First-principles data

According to r²SCAN+rVV10, tetragonal (P42/nmc) HfO2 with Co on 9.38% of the cation sites and compensating vacancies on 4.69% of the O sites (stress-free, one quasi-random Hf29Co3O61 cell) (remark: not checked against measurements; the tetragonal cell is distorted, and is tetragonal only on average) has a shortest pseudocubic lattice parameter of 5.061 angstrom, a middle pseudocubic lattice parameter of 5.073 angstrom and a longest cell edge in the pseudocubic setting of 5.091 angstrom.
According to r²SCAN on r²SCAN+rVV10 geometries, a surface In atom (bonded to 4 O, and to 2 F of the adsorbate; 1.3 Å below the adsorbate-free surface's top heavy atom) beside intact adsorbed MoF6 on amorphous InGaZnO4 surface with OH at an areal density of 6.9 nm⁻² (coverage 0.86 per nm²) (remark: one small patch, and a learned potential made the glass; the surface is metastable, as it has a lower form; at best metastable, as a reacted form is lower; a bond of the surface opens) has a ground-state q_Bader(In) of 2.02 e and a Bader charge on In in the core-hole state, including the charge of the hole of 2.48 e.
At the r2SCAN level, an O atom (bonded to 3 In at 2.12 to 2.19 Å) in In2O3 with an amorphous structure (defect-free, quenched sample 1) (remark: such values missed their lab check; a learned potential made the glass) shows an oxygen-17 quadrupolar coupling C_Q of 4.30 MHz and a quadrupole asymmetry parameter η of 0.41.
According to rev-vdW-DF2, adsorbed TiHCl3 on Al-terminated Al3Ti(110) (remark: this method missed its lab check) has a reaction energy of formation from solid titanium, gaseous HCl and gaseous H2 of -5.86 eV.
According to transition-state theory on ωB97M-V//PBE0-D3(BJ), the gas-phase reaction SnCl3(OtBu) → SnCl3(OH) + Me2C=CH2 (remark: not checked against measurements) has a log10 of the first-order rate coefficient at the high-pressure limit, in s⁻¹, at 200 °C of -9.4, a log10 of the first-order rate coefficient at the high-pressure limit, in s⁻¹, at 300 °C of -5.3 and a log10 of the first-order rate coefficient at the high-pressure limit, in s⁻¹, at 400 °C of -2.4.
According to r2SCAN, Mo on Si's site in Mo5Si3 (I4/mcm) (site of multiplicity 8 and symmetry m.2m) has a relaxation volume in a 128-site supercell of 5.2 Å³ and a QTAIM charge of the Mo antisite atom of 0.04 e.
At the rev-vdW-DF2 level, Al(CH3)Cl2* on Al/Ni-terminated NiAl(110) (remark: this method missed its lab check on binding energies) shows a Gibbs free energy change on adsorption (harmonic) at 200 °C and 10 Pa of -0.23 eV, a Gibbs free energy change on adsorption (harmonic) at 300 °C and 10 Pa of 0.03 eV and a Gibbs free energy change on adsorption (harmonic) at 400 °C and 10 Pa of 0.29 eV.
According to r2SCAN, cubic CaCu4In (F-43m) has an a-axis length of 7.1863 angstrom.
According to transition-state theory on optB88-vdW//r²SCAN+rVV10, the reaction RuO4 → RuO4* (in which the surface's Si-N bond parts) at a full inhibitor layer of methanesulfonic acid (bound by MeSO3H + NH2* → CH3SO3* + NH3; 3.4 per nm²), less one molecule per cell, on amorphous Si3N4 with 4.3 NH2 and 4.3 NH per nm² (1.16 nm² cell, gas at 10 Pa) (remark: not checked against measurements; a structure isn't fully relaxed; from a constrained structure, not a true saddle; its edge-sharing tetrahedra may be unusually reactive; one patch of a glass that a learned potential made; the final products' energy is unknown; the slab has a lower form; with estimated vibrations) has a lg(r_net / s⁻¹) per site, competing pathways excluded, T = 150 °C of -34.2, a lg(r_net / s⁻¹) per site, competing pathways excluded, T = 250 °C of -27.5 and a lg(r_net / s⁻¹) per site, competing pathways excluded, T = 350 °C of -22.9.
According to HSE06 (partly with r²SCAN force constants) + T-matrix and Boltzmann transport, Cd on C's site in C (Fd-3m) (charge +1, 3 unpaired electrons, no free-carrier scattering, 1e20 defects/cm³) (remark: the same calculation in r2SCAN missed its lab check on dopants that give free carriers; leaves out scattering by the defect's spin or reorientation; from a small supercell, whose images affect the defect strongly) has an average inverse relaxation time for phonon-defect scattering at 4 THz (force-constant change ΔK only) of 0.44 ns⁻¹, an average inverse relaxation time for phonon-defect scattering at 6 THz (force-constant change ΔK only) of 2.5 ns⁻¹, an average inverse relaxation time for phonon-defect scattering at 8 THz (force-constant change ΔK only) of 11 ns⁻¹, an average inverse relaxation time for phonon-defect scattering at 12 THz (force-constant change ΔK only) of 320 ns⁻¹, an average inverse relaxation time for phonon-defect scattering at 16 THz (force-constant change ΔK only) of 130 ns⁻¹ and an average inverse relaxation time for phonon-defect scattering at 24 THz (force-constant change ΔK only) of 110 ns⁻¹.
According to HSE06 on r²SCAN geometries, an O atom (bonded to 3 In and 1 Zn; 3.92 Å from the defect) at interstitial H (charge +1; as a hydroxyl; nearest metals Zn at 2.3 Å, Zn at 2.5 Å, Zn at 2.5 Å, In at 2.6 Å and In at 2.7 Å) in amorphous In-Ga-Zn-O (In:Ga:Zn = 3:1:2) (remark: such values missed their lab check; a learned potential made the glass) has an oxygen-17 quadrupolar coupling C_Q of 2.37 MHz.
According to optB88-vdW//rev-vdW-DF2, CCHC(C)CHCHCC on CO-precovered Ru(0001) (3.9 CO/nm²) (1.02 nm² cell) (remark: the same calculation in rev-vdW-DF2 missed its lab check on clean surfaces) has a formation energy with CH4(g) and H2(g) as reference states of 8.70 eV and a change in adsorption energy relative to the clean surface (positive = weaker binding) of 0.17 eV.
According to r²SCAN+rVV10, an inhibitor layer of trimethoxy(propyl)silane (bound by Si(nPr)(OMe)3 + H* → SiC5H13O2* + CH4O) on hydroxylated monoclinic ZrO2(-111), with 4.5 bridging OH per nm² (1.33 nm² cell) (remark: this method missed its lab check on layers' densities and losses; sensitive to the site) has a reaction energy per added molecule from 0 to 0.8 per nm² of -1.74 eV, a reaction energy per added molecule from 0.8 to 1.5 per nm² of -1.81 eV, a reaction energy per added molecule from 1.5 to 2.3 per nm² of -1.77 eV and a reaction energy per added molecule from 2.3 to 3 per nm² of 0.46 eV.
At the PBEsol level, a silicon self-interstitial in hexagonal TaSi2 (P6222) (remark: not checked against measurements) shows an effective energy of formation of the defect at 300 °C, stoichiometric crystal of 4.23 eV.
According to ωB97M-V//PBE0-D3(BJ), the gas-phase reaction TeH(NMe2) → Te + HNMe2 (remark: not checked against measurements; the products need a change of spin) has a HTS − H_reactants at 298 K, single step of 140.9 kJ/mol, a one-step free-energy barrier, ΔG‡, at T = 298 K and p = 1 bar of 142 kJ/mol, a one-step free-energy barrier, ΔG‡, at T = 500 K and p = 1 bar of 144 kJ/mol and a one-step free-energy barrier, ΔG‡, at T = 700 K and p = 1 bar of 145 kJ/mol.
At the LAK level, hexagonal Li5Ni3N3 (P-62m) (r2SCAN structure) shows a ρλ along the a axis at constant λ of 237 ×10⁻¹⁶ Ω m², a product of bulk resistivity and electron mean free path for current along c, with constant mean free path of 3.97 ×10⁻¹⁶ Ω m² and a ρλ (constant λ, from direction-averaged σ) of 11.5 ×10⁻¹⁶ Ω m².